DFT results

CoIrW2 in No. 47 by TM → density of states within about 0.2 eV of the Fermi level 0.548 states/eV per atom, mean Fermi velocity 4.903 10⁵ m/s
PbCd3Se2Te2 in Amm2 by DFT-HSE06 → calculated smallest direct gap 2.032 eV, hole mass (harmonic mean over directions) 0.656 m_e
GaIn4Sb5 in No. 44 by PET-OMAD-S (machine-learned potential) → volume 33 Å³ per atom
InBiSb2S6 in No. 8, pressurized to 4 GPa by HSE06+D3(BJ) (remark: without LO-TO splitting) → highest zone-center phonon frequency 325 cm⁻¹
RbF2 in I4/mmm, +3% uniaxial strain along [100] by DFT-HSE06 → volume 20 Å³ per atom
CoZnTi4N2 in No. 38 by OFR2 (remark: doubtful: it includes the strain energy of another functional's geometry) → formation energy -1.1 eV per atom
PbLiN in No. 186 by DFT-HSE06 → volume 17 Å³ per atom
PdCo3Ni2 in No. 187, (11-20) biaxial strain, ε = -1% by DFT-r2SCAN → lattice constant a 2.535 Å, lattice constant c 12.16 Å, density 9.735 g/cm³, mean distance to the nearest neighbour 2.454 Å, shortest distance from Co to its first shell of neighbours 2.437 Å, longest distance from Co to its first shell of neighbours 2.631 Å
Tl3YLa2S3TeSe2 in No. 1 by DFT-r2SCAN → static dielectric constant 22
Cd2GeSe4 in I-4 by HLE17 → calculated smallest direct gap 1.588 eV
AlYLaMg in No. 216 by MS1 → density of states within about 0.2 eV of the Fermi level 0.568 states/eV per atom, mean Fermi velocity 3.274 10⁵ m/s
FrLiHgS2 in I-4m2, +0.75% shear strain between [110] and [001] by DFT-r2SCAN → lowest optical phonon at the zone centre (negative if imaginary) 39.05 cm⁻¹, mean electronic relative permittivity 5.160, long-wavelength refractive index (mean over directions) 2.272